Simulation summary

At the r2SCAN+D4 level, RbO$_2$Cl (space group Cmcm) (ε$_{biax}$ = -0.5% in the (001) plane) shows a strain-induced change in total energy of 0.141 meV atom⁻¹ and a mean in-plane stress (negative in compression) of -0.228 GPa.